First-principles data

According to DFT-PBE, a (100) slab of yttrium scandium indium nitride YSc₂InN₄ (I4̄m2, #119) (4.6 Å slab) has an ionization potential (IP) of 3.3 eV.

According to HSE06@PBE, the (001) rock-salt MgS surface (Fm3̄m, #225) (10.4 Å slab) has an ionization potential (IP) of 6.2 eV.

At the HSE06@PBE level, a sheet of HfPtSe4 (C2/m) (1 layer) shows an ionization potential (IP) of 5.5 eV.

According to DFT-PBEsol, the (110) surface of AlSb (F-43m) (8.7 Å film) has an ionization potential (IP) of 4.9 eV. Experimentally, it has an ionisation energy of 5.22 eV (single crystal, (110) face, 2e+17 carriers per cm³, 300 K, p-type, photoemission threshold).